| Compound | Symmetry | Method | Result |
|---|---|---|---|
| Sc2HfRu3Ge3 | Amm2, No. 38 | r²SCAN | Fermi-level density of states 0.37 per eV per atom |
| Ni4N | Pm-3m | r²SCAN | Fermi-level density of states 0.89 per eV per atom |
| In3Te | I4/mmm, No. 139 | r²SCAN+rVV10 | width of the energy range where the principal components of Re ε differ in sign 0.00 eV; mean imaginary part of the interband dielectric function from 800 to 2500 nm 60 |
| Tutton salt (NH4)2Be2NiF8·6H2O | - | r²SCAN+U+rVV10 | net magnetization 0.072 T |
| YAgZn3 | Cmcm, No. 63 | r²SCAN | intraband plasma frequency 4.91 eV; Fermi velocity v_F (rms) 5.58 ×10⁵ m/s; ρ_0 × λ 12.3 ×10⁻¹⁶ Ω m²; smallest principal plasma frequency 4.31 eV; highest plasma frequency ω_p in any direction 5.32 eV; figure of merit ρλ along the optimal transport axis 10.5 ×10⁻¹⁶ Ω m² |
| BaTb2ZnO5 | Pnma, No. 62 | r²SCAN | b-axis hole mass m_h,b 0.60 m0; a-axis hole effective mass 0.90 m0; m_h* along c 11 m0 |
| TaPd2Pt4 | C2/m | r²SCAN | Ta 5d orbital occupancy per atom 3.7; tantalum 5d band centre (filled states only, Fermi level at zero) -3.63 eV; Pd 4d orbital occupancy per atom 9.2; palladium 4d band centre (filled states only, Fermi level at zero) -3.41 eV; Pt 5d orbital occupancy per atom 8.9; platinum 5d band centre (filled states only, Fermi level at zero) -3.47 eV |
| TlMnGaSe3 | P21/m | r²SCAN+rVV10 | Ga 4s-band center vs. VBM (occupied states) -8.14 eV; Ga 4p orbital occupancy per atom 1.7; Se 4p orbital occupancy per atom 4.6; Se 4p-band center vs. VBM (occupied states) -3.35 eV |